HSE06 run on AlN, arsenic dopant on an aluminum site, charge state q = 0 finished: shortest As–N distance around As (×3) = 1.92 Å, spring constant along the As–N axis for each of the 3 nearest N atoms = 10.0 eV/Å², 4th shortest As–N interatomic distance = 2.69 Å, bond-stretching force constant k between As and its 4th closest N atom = 0.6 eV/Å²